According to PET-OMat-S (machine-learned potential), AgZr₂Hf (No. 123) has a polycrystalline shear modulus in the Voigt-Reuss-Hill approximation of 41.02 GPa, an E_VRH of 108.3 GPa, a C11 of 165.7 GPa, a C12 of 47.15 GPa, a C13 of 89.67 GPa and a C33 of 118.5 GPa.